Simulation summary

Crystal  Symmetry  System  measured  Method  Conduction-band effective mass [m₀]
orthorhombic GeZr2O6  #21  -  -  DFT (PBE)  0.70
monoclinic K4AgAuBi2  #12  (100) plane strained biaxially by +0.5%  -  r2SCAN meta-GGA  0.31
anatase-type SnO2  -  pressure: 9 GPa  SnO2 (P42/mnm) at ambient pressure: electron mass = 0.3 m_e (density-of-states)  WC  0.22
cubic elpasolite Cs2KYF6  -  -  -  rev-vdW-DF2  0.46